Compound & System & Functional & Remark & Fermi-referenced Mo 3d5/2 XPS binding energy calibrated to a single measured peak [eV] & ΔBE(Mo 3d5/2) vs. the substrate peak [eV] \\
\hline
bare Mo(110) & surface Mo atom (bonded to 10 Mo, and to C of the adsorbate; level with the adsorbate-free surface's top heavy atom; one of 2 alike) beside the adsorbed product of the step Co(C5H5)(CO)* → Co(C5H5)* + CO* (earlier: CoCp(CO)2 dissociates at its bond to CO), coverage 0.89 per nm² & PBEsol ΔSCF on r2SCAN+rVV10 geometries & its lab check passed, but had no case like this; the product may have lower forms & 227.70 & -0.19 \\